DFT results

With r2SCAN+rVV10, we obtain for a gain peak (mostly the umbrella of CH3 bonded to C) in the infrared difference spectrum (after less before, reacting groups only, field normal to the surface, 20 cm-1 line width) of the step Si-H* + Ir(acac)3 → Si-Ir(acac)2* + Hacac on Si(100)-(2×1), with one H on each dimer atom (1.2 nm² cell) (remark: the product may have lower forms) a harmonic wavenumber of 1373 cm-1.
Calculations on the band of the O-C stretch of CH3 bonded to O (mixed with the Si-O stretch of O bonded to Hf and Si; 2 modes per cell) at the reacting site after the step O-H* + O-Hf(OMe)3* → (O)2Hf(OMe)2* + MeOH (earlier: Hf(OMe)4 monomer binds at O-H and loses OMe as MeOH) on a-SiO$_2$ terminated by OH at an areal density of 4.1 nm⁻² (computational cell 1.5 nm² in area) with rev-vdW-DF2 (remark: such values missed their lab check in r2SCAN+rVV10; one small patch, and a learned potential made the glass; the product may have lower forms) yield a harmonic wavenumber (intensity-weighted mean) of 1074 cm-1.
Calculations on a silicon–aluminum defect pair ($\mathrm{Si_{Zr}}$–$\mathrm{Al_{Zr}}$) in monoclinic ZrO$_2$ (P2$_1$/c, #14) (charge -1, C1 symmetry, local vibrational mode: the 2nd highest of 3) with RPBE at r2SCAN's lattice (remark: its lab check passed, but had no case like this) yield a harmonic wavenumber (72-site cell, one k-point) of 853 cm-1.
Calculations on the band of the C-H stretch of CH3 bonded to N (the highest in wavenumber of 3 such; 3 modes per cell) at the reacting site after the step Ti(NMe2)4 → Ti(NMe2)3* + NMe2* on Ru(0001), with a quarter layer of O in hcp hollows (2×2) (1.0 nm² cell) with DFT (PBEsol) (remark: such values missed their lab check in r2SCAN+rVV10; the product may have lower forms) yield a harmonic wavenumber (intensity-weighted mean) of 2917 cm-1.
Calculations on the band of the Si-Cl stretch of Cl bonded to Si (mixed with the Mo-Si stretch of Si bonded to three Cl and Mo; one mode per cell) at the reacting site after the step SiCl4 → SiCl3* + Cl* on clean Mo(110) (computational cell 1.1 nm² in area) with r2SCAN+rVV10 (remark: such values missed their lab check in r2SCAN+rVV10; the product may have lower forms) yield a harmonic wavenumber of 544 cm-1.
With DFT (PBEsol), we obtain for the band of the rock of CH3 bonded to C (the highest in wavenumber of 3 such; one mode per cell) at the reacting site after the step O-AlMe(OiPr)* + H2O → O-Al(OH)(OiPr)* + CH4 (earlier: AlMe2(OiPr) monomer binds at O-H and loses Me as CH4) on a-InGaZnO$_4$ terminated by OH at an areal density of 6.9 nm⁻² (computational cell 1.2 nm² in area) (remark: such values missed their lab check in r2SCAN+rVV10; one small patch, and a learned potential made the glass; the product may have lower forms) a harmonic wavenumber of 1155 cm-1.
Calculations on Mg on In's site next to P on In's site in zinc-blende InP (F-43m) (charge +1, Cs symmetry, local vibrational mode: the 12th highest of 12 found about its light atoms, in a phonon gap) with r2SCAN meta-GGA (remark: its lab check passed, but had no case like this; further local modes may be missing) yield a harmonic wavenumber of 188 cm-1.
Calculations on the band of the antisymmetric N-H stretch of weakly hydrogen-bonded NH2 bonded to Ga and Hf (one mode per cell) at the reacting site after the step N-H* + HfCl4 → N-HfCl3* + HCl on GaN(10-10), with one NH2 on each top Ga and one H on each top N (1.0 nm² cell) with rev-vdW-DF2 (remark: the product may have lower forms) yield a harmonic wavenumber of 3373 cm-1.
Calculations on a hydrogen–calcium defect pair ($\mathrm{H_{i}}$–$\mathrm{Ca_{Al}}$) in AlN (charge 0, Cs symmetry, local vibrational mode: the 2nd highest of 3, a bend or wag of H across its bond to N) with HSE06 at r2SCAN's lattice yield a harmonic wavenumber of 1058 cm-1.
With DFT (PBEsol), we obtain for the band of the symmetric N-H stretch of weakly hydrogen-bonded NH2 bonded to Hf and Si (one mode per cell) at the reacting site after the step N-H* + Hf(NMe2)4 → N-Hf(NMe2)3* + HNMe2 on β-Si$_3$N$_4$(0001) with surface densities of 6.0 nm⁻² for NH$_2$ and 6.0 nm⁻² for NH (computational cell 1.5 nm² in area) (remark: such values missed their lab check in r2SCAN+rVV10; the product may have lower forms) a harmonic wavenumber of 3353 cm-1.
With r2SCAN meta-GGA, we obtain for a titanium–silicon defect pair ($\mathrm{Ti_{Hf}}$–$\mathrm{Si_{Hf}}$) in m-HfO$_2$ (charge -1, C1 symmetry, local vibrational mode: the highest of 3, mainly a stretch of O-Si) (remark: its lab check passed, but had no case like this) a harmonic wavenumber of 901 cm-1, a harmonic wavenumber (³⁰Si in place of ²⁸Si at the defect's Si) of 891 cm-1 and a harmonic wavenumber (¹⁸O in place of ¹⁶O at an O 1.64 Å from the defect's Si) of 887 cm-1.
With PBEsol at r2SCAN's lattice, we obtain for Al on Y's site next to Al on Y's site in cubic Y2O3 (Ia-3) (charge 0, C1 symmetry, local vibrational mode: the 2nd highest of 3, mainly a stretch of O-Al) (remark: its lab check passed, but had no case like this; the structure may be metastable in r2SCAN; may lie within the host's longitudinal optical band) a harmonic wavenumber of 615 cm-1.
With DFT (PBEsol), we obtain for the band of the antisymmetric C-H stretch of CH3 bonded to Si (6 modes per cell) at the reacting site after the step O-H* + SiMe3(NMe2) → O-SiMe3* + HNMe2 on (110) face of GaAs whose topmost Ga atoms each carry one OH and whose topmost As atoms each carry one H (computational cell 1.4 nm² in area) (remark: the product may have lower forms) a harmonic wavenumber (intensity-weighted mean) of 3027 cm-1.
With r2SCAN+rVV10, we obtain for the band of the antisymmetric C-H stretch of CH3 bonded to Si (6 modes per cell) at the reacting site after the step O-H* + SiMe3(NMe2) → O-SiMe3* + HNMe2 on Si$_{0.5}$Ge$_{0.5}$(100) in which the dimer Si carries OH and the dimer Ge carries H, alternating sides along the row (computational cell 1.2 nm² in area) (remark: one random arrangement of the alloy; the product may have lower forms) a harmonic wavenumber (intensity-weighted mean) of 3092 cm-1, an anharmonic wavenumber (Morse estimate) of 2964 cm-1 and a harmonic wavenumber with D in place of H of 2287 cm-1.
With rev-vdW-DF2, we obtain for the band of the bend of OH bonded to two Al (mixed with the rock of CH3 bonded to Si; the lower in wavenumber of 2 such; 6 modes per cell) at the reacting site before the step O-SiMe3* + TiCl4 → O-TiCl3* + SiMe3Cl (earlier: SiMe3(NMe2) binds at O-H and loses NMe2 as HNMe2) on hydroxylated α-Al$_2$O$_3$(0001) with a bridging OH density of 15.3 nm⁻² (computational cell 1.4 nm² in area) (remark: such values missed their lab check in r2SCAN+rVV10) a harmonic wavenumber (intensity-weighted mean) of 849 cm-1.
Calculations on a fluorine–aluminum defect pair ($\mathrm{F_{i}}$–$\mathrm{Al_{Ge}}$) in Ge (at the measured lattice, charge 0, C1 but nearly Cs symmetry, local vibrational mode: the 3rd highest of 4, an asymmetric Ge-Al-Ge stretch) with RPBE (remark: the cell may be too small) yield a harmonic wavenumber (64-site cell, one k-point) of 395 cm-1.